Simulation summary

Compound	Case	Functional	Remark	Reaction enthalpy at 298 K [eV]
reaction Ru(cymene)(chd)(g) + 32 O3(g) → Ru(s) + 16 CO2(g) + 11 H2(g) + 32 O2(g)	chd: 1,3-cyclohexadiene, cymene: p-cymene	CCSD(T) with measured sublimation enthalpies	-	-114.20
gas-to-solid reaction forming one MoSi₂(s) from MoCl₄(g) and 4 SiH₃N(CH₃)₂(g), with 4 HN(CH₃)₂(g), 2 SiCl₂(g) and 4 H₂(g) as by-products	-	CCSD(T) with measured sublimation enthalpies and rev-vdW-DF2's formation energy of the solid	-	-1.26
the reaction TaF5(g) + 5 [Al(CH3)2Cl]2(g) → Ta(s) + 5 Al(CH3)2F(g) + 5 Al(CH3)Cl2(g) + 5 CH3(g)	-	CCSD(T) with measured sublimation enthalpies	-	13.70
reaction 2 WOF4(g) + 3 SiCl4(g) + 6 H2(g) → W(s) + WO2F2(g) + 3 SiF2(g) + 12 HCl(g)	-	ωB97M-V with measured sublimation enthalpies	this method missed its lab check	8.59
reaction MoF6(g) + 3 H2O(g) → Mo(s) + 3/2 O2(g) + 6 HF(g)	-	ωB97M-V with measured sublimation enthalpies	this method missed its lab check	6.82
reaction NbCp(CO)4(g) + 2 SiH3CH3(g) → NbSi2(s) + 5/3 CH3CCH(g) + 4 CO(g) + 7/6 H2(g) + 2 CH4(g)	-	ωB97M-V with measured sublimation enthalpies and rev-vdW-DF2's formation energy of the solid	this method missed its lab check	1.44
reaction Rh(C2H4)2Cp(g) + 9 O2(g) → Rh(s) + 9 CO2(g) + 13/2 H2(g)	-	ωB97M(2) with measured sublimation enthalpies	the same calculation in ωB97M-V missed its lab check	-38.10
reaction Ir(EtCp)(cod)(g) + 30 H2O(g) → Ir(s) + 15 CO2(g) + 81/2 H2(g)	cod: 1,5-cyclooctadiene	ωB97M-V with measured sublimation enthalpies	this method missed its lab check	13.40
reaction 1/2 [NiCl2]2(g) + 1/2 SiH2Cl2(g) → Ni(s) + 1/2 SiCl4(g) + HCl(g)	-	ωB97M(2) with measured sublimation enthalpies	the same calculation in ωB97M-V missed its lab check	-1.15
reaction CoCp2(g) + 13/4 Al(C2H5)3(g) → CoAl(s) + 9/4 Al(C2H5)2Cp(g) + 11/8 C2H4(g) + 13/4 C2H6(g)	-	ωB97M(2) with measured sublimation enthalpies and rev-vdW-DF2's formation energy of the solid	the same calculation in ωB97M-V missed its lab check	-1.59
the reaction TiCl4(g) + 1/2 [AlCl3]2(g) + 7/2 H2(g) → TiAl(s) + 7 HCl(g)	-	ωB97M(2) with measured sublimation enthalpies and rev-vdW-DF2's formation energy of the solid	the same calculation in ωB97M-V missed its lab check	7.05
reaction 2 CoCp(CO)2(g) + 5 Al(CH3)3(g) + 15/2 H2(g) → Co2Al5(s) + 2 CH3CHCH2(g) + 2 C2H4(g) + 4 CO(g) + 10 CH3(g) + 5 CH4(g)	-	ωB97M(2) with measured sublimation enthalpies and rev-vdW-DF2's formation energy of the solid	the same calculation in ωB97M-V missed its lab check	16.11
reaction 3 Rh(Me-amd)(CO)2(g) + 8 SiH3Cl(g) → Rh3Si4(s) + 3 CH3NCCH2(g) + 4 SiCl2(g) + 3 HCN(g) + 6 CO(g) + 33/2 H2(g)	Me-amd: N,N'-dimethylacetamidinate	CCSD(T) with measured sublimation enthalpies and rev-vdW-DF2's formation energy of the solid	-	9.90
gas-to-solid reaction forming one TiSi₂(s) from TiI₄(g) and 8 SiH₃Cl(g), with 4 SiCl₂(g), 2 SiI₂(g) and 12 H₂(g) as by-products	-	CCSD(T) with measured sublimation enthalpies and rev-vdW-DF2's formation energy of the solid	-	7.95
overall reaction Pt(CH₂CHCH₂)₂(g) + (1/2) Si₂H₆(g) = PtSi(s) + 2 CH₃CHCH₂(g) + (1/2) H₂(g)	-	ωB97M(2) with measured sublimation enthalpies and rev-vdW-DF2's formation energy of the solid	the same calculation in ωB97M-V missed its lab check	-3.43
the reaction Ni(dmap)2(g) + 2 SiH3Cl(g) → NiSi2(s) + 2 CH3N(CH3)CH2C(CH3)O(g) + 3 H2(g) + 2 HCl(g)	dmap: 1-dimethylamino-2-propoxide	ωB97M(2) with measured sublimation enthalpies and rev-vdW-DF2's formation energy of the solid	the same calculation in ωB97M-V missed its lab check	1.71
reaction 1/2 [RhCl(PF3)2]2(g) + 4/3 Al(CH3)3(g) → RhAl(s) + 1/3 AlCl3(g) + 2 PF3(g) + 4 CH3(g)	-	ωB97M-V with measured sublimation enthalpies and rev-vdW-DF2's formation energy of the solid	this method missed its lab check	4.47
the reaction Ru(acac)2(CO)2(g) + SiH3CH3(g) → RuSi(s) + 7/5 CH2CCCCH2(g) + 6 CO(g) + 36/5 H2(g)	acac: acetylacetonate	CCSD(T) with measured sublimation enthalpies and rev-vdW-DF2's formation energy of the solid	-	9.98
reaction 2 Ni(tmeda)Cl2(g) + 8 SiHCl3(g) → Ni2Si(s) + 2 tmeda(g) + 7 SiCl4(g) + 4 H2(g)	tmeda: tetramethylethylenediamine	ωB97M(2) with measured sublimation enthalpies and rev-vdW-DF2's formation energy of the solid	the same calculation in ωB97M-V missed its lab check	-1.76
the reaction 2 Co(iPr-amd)2(g) + 9 Al(N(CH3)2)3(g) → Co2Al9(s) + 17 CH3CHCH2(g) + 35 HCN(g) + 93/2 H2(g)	iPr-amd: N,N'-diisopropylacetamidinate	ωB97M-V with measured sublimation enthalpies and rev-vdW-DF2's formation energy of the solid	this method missed its lab check	69.93
reaction 1/2 [CoCl2]2(g) + 5/3 SiH3CH3(g) → CoSi(s) + 2/3 SiCl3CH3(g) + 5/2 H2(g) + CH3(g)	-	ωB97M-V with measured sublimation enthalpies and rev-vdW-DF2's formation energy of the solid	this method missed its lab check	-1.26
reaction 3 Mo(C6H6)2(g) + SiH4(g) → Mo3Si(s) + 6 C6H6(g) + 2 H2(g)	-	ωB97M(2) with measured sublimation enthalpies and rev-vdW-DF2's formation energy of the solid	the same calculation in ωB97M-V missed its lab check	-5.27
reaction 3 Al(CH3CH(CH2)CH3)3(g) + 4 Ti(CH3)Cl3(g) → Al3Ti(s) + 3 TiCl4(g) + 5/2 CH3CH(CH3)CH3(g) + 13/2 CH3C(CH2)CH3(g) + 4 CH4(g)	-	ωB97M-V with measured sublimation enthalpies and rev-vdW-DF2's formation energy of the solid	this method missed its lab check	-1.09